the gas-phase ion-pair formation e⁻ + Mg(vinyl)Cl → MgCl⁻ + C2H3⁺ + e⁻ was studied in B2GP-PLYP-D3(BJ)//ωB97X-D3(BJ) (remark: not checked against measurements), where its thermochemical threshold Eth(0 K) equals 10.10 eV. Within ωB97M-V//ωB97X-D3(BJ), the gas-phase electron-impact dissociative ionization e + RhBr(CO) → RhBr⁺ + CO + 2e (remark: not checked against measurements) is found to have a thermochemical threshold Eth(0 K) of 10.41 eV. Within PBE0-D3(BJ)//ωB97X-D3(BJ), the gas-phase dissociative electron attachment e⁻ + ZrEtCl3 → ZrEtCl2 + Cl⁻ (remark: not checked against measurements) is found to have a thermochemical threshold Eth(0 K) of 1.50 eV. gas-phase C⁺ formation via e⁻ + CN → N + C⁺ + 2e⁻ (parent molecule: cyano radical) was studied in r²SCAN-D4//ωB97X-D3(BJ) (remark: not checked against measurements), where its thermochemical threshold Eth(0 K) equals 19.24 eV. Within B2GP-PLYP-D3(BJ)//ωB97X-D3(BJ), the gas-phase ion-pair formation e⁻ + TiF4(thf) → TiF4⁻ + THF⁺ + e⁻ (thf: tetrahydrofuran) (remark: not checked against measurements) is found to have a thermochemical threshold Eth(0 K) of 8.48 eV. Within PBE0-D3(BJ)//ωB97X-D3(BJ), the gas-phase dissociative electron attachment e⁻ + CoCl2(NMe3) → CoCl2⁻ + NMe3 (remark: not checked against measurements) is found to have a thermochemical threshold Eth(0 K) of -1.12 eV. Within PBE0-D3(BJ)//ωB97X-D3(BJ), gas-phase CO⁺ formation via e⁻ + PtBr2(CO)2 → PtBr2(CO) + CO⁺ + 2e⁻ (remark: not checked against measurements) is found to have a thermochemical threshold Eth(0 K) of 15.81 eV. the gas-phase dissociative electron attachment e⁻ + Hacnac → acnac + H⁻ (parent molecule: 4-methylamino-3-penten-2-one, acnac: the neutral radical of the 4-methylamino-3-penten-2-onato ligand) was studied in B2GP-PLYP-D3(BJ)//ωB97X-D3(BJ) (remark: not checked against measurements), where its thermochemical threshold Eth(0 K) equals 3.62 eV. Within CCSD(T)//ωB97X-D3(BJ), the loss of H⁻ on electron attachment to an isolated (CF3)2C=CH2 molecule to leave neutral (CF3)2CCH (parent molecule: hexafluoroisobutene) (remark: not checked against measurements) is found to have a thermochemical threshold Eth(0 K) of 4.14 eV. gas-phase F⁺ formation via e⁻ + BeF → Be + F⁺ + 2e⁻ was studied in ωB97M-V//ωB97X-D3(BJ) (remark: not checked against measurements), where its thermochemical threshold Eth(0 K) equals 23.11 eV. Within CCSD(T)//ωB97X-D3(BJ), the gas-phase dissociative ionization e⁻ + ZrMeCl → ZrCl + CH3⁺ + 2 e⁻ (remark: not checked against measurements; a ground state's spin is unsure) is found to have a thermochemical threshold Eth(0 K) of 12.98 eV. Within PBE0-D3(BJ)//ωB97X-D3(BJ), SiClBr⁺ formation from gas-phase SiOClBr (e⁻ + SiOClBr → SiClBr⁺ + O + 2e⁻) (remark: not checked against measurements) is found to have a thermochemical threshold Eth(0 K) of 14.60 eV.